1. transition state for conversion of WCl₅ and H₂O₂ into W(OOH)Cl₄ and HCl by homogeneous vapor-phase protonolysis, doublet pathway: ωB97X-D3(BJ) forming H–Cl bond length 1.43 Å, Mayer bond order between the bond-forming H and Cl atoms 0.67
2. first-order saddle point on the gas-phase potential energy surface for HCl + Si(NH₂)₄ → NH₃ + SiCl(NH₂)₃, singlet path, step 2 of 2; second reactant: a molecular model of an amino group; surface modeled: silicon nitride: ωB97X-D3(BJ) (remark: another of the model's groups binds in the highest saddle, which may lie too low) H–Cl distance (bond broken in the reaction) 3.54 Å, bond order (Mayer) of the H–Cl bond broken on going from reactants to products 0.00
3. reaction intermediate for the protolytic cleavage SiCl(CH₃)₃ + PH₃ → CH₃Si(CH₃)₂PH₂ + HCl (gas phase), S = 0, reacting bonds present: only the original H-P and the newly formed Si-P: ωB97X-D3(BJ) distance between the H and Cl atoms that become bonded in the reaction 2.65 Å, MBO of the H–Cl bond that forms in the reaction 0.00
4. gas-phase adduct of Al(CH₃O)Cl₂ with CH₃OH preceding protonolysis to Al(CH₃O)₂Cl and HCl, singlet state: ωB97X-D3(BJ) distance between the H and Cl atoms that become bonded in the reaction 3.53 Å, MBO of the H–Cl bond that forms in the reaction 0.00
5. gas-phase adduct of BCl₂OH with H₂O preceding protonolysis to BCl(OH)₂ and HCl, singlet state: ωB97X-D3(BJ) distance between the H and Cl atoms that become bonded in the reaction 2.76 Å, MBO of the H–Cl bond that forms in the reaction 0.03
6. the reactant complex of the gas-phase protolysis Mo(CH3O)Cl4 + CH3OH → Mo(CH3O)2Cl3 + HCl, doublet: ωB97X-D3(BJ) distance between the H and Cl atoms that become bonded in the reaction 2.39 Å, MBO of the H–Cl bond that forms in the reaction 0.04